According to r2SCAN meta-GGA, PbY3C (Pm-3m) (biaxial ε∥ = -0.8%, (110) plane) has an electronic DOS in a window of about ±0.2 eV centered on the Fermi energy of 0.448 states/eV per atom, an E_strained − E_unstrained of 1.882 meV atom⁻¹ and an average of the two in-plane principal stresses (tension taken as positive) of -1.554 GPa.
According to WC, AlHg2CuTe4 (Pmn21) (remark: doubtful: the gap is so narrow that the bands may be crossed or inverted) has a computed Eg (direct) of 0.036 eV.